Task: estimate the r²SCAN+rVV10 result for InTaS2 (P63/mmc).
Answer: plasma frequency 3.12 eV, RMS Fermi velocity 4.46 ×10⁵ m/s, interconnect figure of merit ρλ 24.2 ×10⁻¹⁶ Ω m², lowest plasma frequency ωp 2.54 eV, maximum plasma energy ħω_p 3.37 eV and resistivity × MFP along the best axis 20.6 ×10⁻¹⁶ Ω m²

Task: estimate the r²SCAN+rVV10 result for the 119Sn Mössbauer spectrum of BaPdSnBi (Cmcm).
Answer: Sn isomer shift relative to CaSnO3 or SnO2 1.94 mm/s, quadrupole splitting (QS) at the Sn site 0.97 mm/s, electric field gradient Vzz at Sn -11.5 ×10²¹ V/m² and quadrupole asymmetry parameter for tin 0.33

Task: estimate the r2SCAN meta-GGA result for CuTiTeO6 (C2/c).
Answer: volume 11.3 Å3/atom

Task: estimate the r2SCAN meta-GGA result for MgAg3Sn (Cmcm).
Answer: reflectance dip wavelength 490 nm and reflectance at the dip 63 %

Task: estimate the r2SCAN meta-GGA result for V12MoGe3 (Pmmm).
Answer: bare intraband plasma frequency ħω_p 2.23 eV, minimum unscreened ħω_p over polarizations 2.09 eV, lowest bulk plasmon energy 21.26 eV, −ε1/ε2 at 633 nm 0.13, solar absorptance at zero transmittance 35 % and VLT (10 nm film) 16 %

Task: estimate the r²SCAN+U result for CaZnMnF6 (P-31c).
Answer: ΔHf -3.21 eV atom⁻¹

Task: estimate the r²SCAN+U result for bartelkeite (PbFeGe3O7(OH)2·H2O).
Answer: 44 component of the elastic stiffness tensor in Voigt notation 42.2 GPa, 55 component of the elastic stiffness tensor in Voigt notation 44.5 GPa, 66 component of the elastic stiffness tensor in Voigt notation 45.1 GPa, 15 component of the elastic stiffness tensor in Voigt notation -4.5 GPa, 25 component of the elastic stiffness tensor in Voigt notation -6.0 GPa and 35 component of the elastic stiffness tensor in Voigt notation 7.9 GPa

Q: What does r²SCAN+rVV10 give for KAlPo2 (I4/mcm)?
A: The closest Al–Po contact distance is 2.75 Å and the shortest K–K bond length is 3.56 Å.

Task: estimate the r2SCAN meta-GGA result for TiCrPt6 (P4/mmm).
Answer: average net Bader charge per Ti atom 1.70 e, average net Bader charge per Cr atom 1.15 e and average net Bader charge per Pt atom -0.47 e

Q: What does r2SCAN meta-GGA give for BaAg2S2 (I4/mmm)?
A: The CBM effective mass is 0.25 m_0.

Q: What does r²SCAN+rVV10 give for PTeCl9 (Ima2)?
A: The ΔHf is -0.85 eV atom⁻¹.

Q: What does r2SCAN meta-GGA give for NiIrPt (P4mm)?
A: The number of electrons in occupied 3d states per Ni atom is 8.7, the barycentre of the filled part of the Ni 3d band referenced to the Fermi energy is -2.07 eV, the number of electrons in occupied 5d states per Ir atom is 7.9, the barycentre of the filled part of the Ir 5d band referenced to the Fermi energy is -3.84 eV, the number of electrons in occupied 5d states per Pt atom is 9.0 and the barycentre of the filled part of the Pt 5d band referenced to the Fermi energy is -3.82 eV.

Task: estimate the r2SCAN meta-GGA result for In9GaBi2 (P4/mmm).
Answer: ε′(633 nm) -31 and dielectric loss factor ε″ at 633 nm wavelength 21

Task: estimate the r²SCAN+U result for K2NiPuO6 (I4/mmm).
Answer: average net Bader charge per K atom 0.85 e, average net Bader charge per Ni atom 1.50 e, average net Bader charge per Pu atom 2.72 e and average net Bader charge per O atom -0.99 e

Q: What does r²SCAN+rVV10 give for Rb2NpSnTe4 (P2/m)?
A: The ΔHf is -1.03 eV atom⁻¹.

Q: What does r2SCAN meta-GGA give for AgGa5Se8 (C2)?
A: The electric field gradient Vzz at Ag is 1.57 ×10²¹ V/m² and the quadrupole asymmetry parameter for silver is 0.90.

Task: estimate the r2SCAN meta-GGA result for anorthite (CaAl2Si2O8) (P-1).
Answer: ΔE(VB1–VB2) 0.00 eV

Task: estimate the r²SCAN+rVV10 shifted to the HSE06 gap result for PbTiO3 (C2/m).
Answer: n(0) 2.24, high-frequency dielectric constant ε∞ 5.04, refractive index at a wavelength of 589 nm 2.34, double refraction at long wavelengths 0.133, birefringence Δn at 589 nm 0.156 and Vd 19
In experiments on PbTiO3 (P4mm), the refractive index is 2.668 (ceramic, at 633 nm) and the electronic permittivity is 7 (300 K).

Task: estimate the r2SCAN meta-GGA result for Sc3Zr2 (C2/c) (remark: metallic, and in good metals electrons carry most of the heat).
Answer: ratio of bulk to shear moduli (K/G) 1.80, P-wave velocity VP 5.29 km s⁻¹, transverse sound velocity 2.99 km s⁻¹, vm 3.33 km s⁻¹, θD 343 K and lower limit of lattice thermal conductivity 0.75 W m-1 K-1

Q: What does r2SCAN meta-GGA give for TmCuAl (P-62m)?
A: The PDOS(EF) of thulium 5d orbitals per eV per atom of Tm is 0.82, the PDOS(EF) of copper 3d orbitals per eV per atom of Cu is 0.091 and the PDOS(EF) of aluminum 3p orbitals per eV per atom of Al is 0.50.

Q: What does HSE06 hybrid DFT give for NaAc(SO4)2 (P-1)?
A: The calculated smallest direct gap is 7.83 eV, the calculated energy gap including spin-orbit interaction is 7.79 eV and the calculated minimum vertical band gap in the presence of SOC is 7.83 eV.

Q: What does r²SCAN+rVV10 give for RbSrAcCl6 (P-31c)?
A: The electric field gradient Vzz at Rb is 1.73 ×10²¹ V/m², the quadrupole asymmetry parameter for rubidium is 0.00, the magnitude of e²qQ/h at the Rb site is 5.60 MHz, the highest pure quadrupole resonance frequency of rubidium is 2.80 MHz, the electric field gradient Vzz at Sr is 1.95 ×10²¹ V/m² and the quadrupole asymmetry parameter for strontium is 0.00.

Task: estimate the r2SCAN meta-GGA result for PdAg2Au6 (C2/m).
Answer: reflectivity (450 nm) 53 %, reflectivity (550 nm) 60 %, reflectivity (633 nm) 65 % and reflectivity (650 nm) 66 %

Q: What does r2SCAN meta-GGA give for Ga3Sn(BO3)4 (R32)?
A: The closest B–O contact distance is 1.37 Å, the closest Ga–O contact distance is 1.94 Å and the closest Sn–O contact distance is 2.33 Å.

Task: estimate the r2SCAN meta-GGA result for Ti3Nb2Mo (P21/m).
Answer: closest Nb–Mo contact distance 2.66 Å, closest Ti–Mo contact distance 2.68 Å, closest Ti–Nb contact distance 2.77 Å and shortest Nb–Nb bond length 2.79 Å

Task: estimate the HSE06 hybrid DFT result for MoP2O7 (P21/c).
Answer: calculated VBM–CBM gap 1.93 eV

Q: What does r2SCAN meta-GGA give for Rh2FeGa (P4/mmm) (remark: metallic, and in good metals electrons carry most of the heat)?
A: The ratio of bulk to shear moduli (K/G) is 2.88, the P-wave velocity VP is 5.56 km s⁻¹, the transverse sound velocity is 2.71 km s⁻¹, the vm is 3.04 km s⁻¹, the θD is 381 K and the lower limit of lattice thermal conductivity is 1.1 W m-1 K-1.

Task: estimate the r2SCAN meta-GGA result for Sc3IrC4 (C2/m).
Answer: PDOS(EF) of scandium 3d orbitals per eV per atom of Sc 0.20, PDOS(EF) of iridium 5d orbitals per eV per atom of Ir 0.22 and PDOS(EF) of carbon 2p orbitals per eV per atom of C 0.12

Q: What does r2SCAN meta-GGA give for Ba5AlIr2O11 (Pnma)?
A: The net magnetic moment μ is 0.00 μ_B/atom.

Task: estimate the r2SCAN meta-GGA result for Ca2MgSi2O7 (P21/c).
Answer: average volume of calcium atoms by Bader partitioning 12.2 Å3, average volume of magnesium atoms by Bader partitioning 4.9 Å3, average volume of silicon atoms by Bader partitioning 2.8 Å3 and average volume of oxygen atoms by Bader partitioning 16.1 Å3

Q: What does r2SCAN meta-GGA give for LaNiSn (P-62m)?
A: The interband part of Im ε(ω) at a photon energy of 0.5 eV is 18, the interband part of Im ε(ω) at a photon energy of 0.75 eV is 38, the interband part of Im ε(ω) at a photon energy of 1 eV is 35, the interband part of Im ε(ω) at a photon energy of 1.25 eV is 31, the interband part of Im ε(ω) at a photon energy of 1.5 eV is 34 and the interband part of Im ε(ω) at a photon energy of 2 eV is 19.

Task: estimate the r2SCAN meta-GGA result for MoCr3Ga2C2 (P3m1).
Answer: electric field gradient Vzz at Mo -0.23 ×10²¹ V/m², quadrupole asymmetry parameter for molybdenum 0.00, magnitude of e²qQ/h at the Mo site 0.120 MHz and highest pure quadrupole resonance frequency of molybdenum 0.036 MHz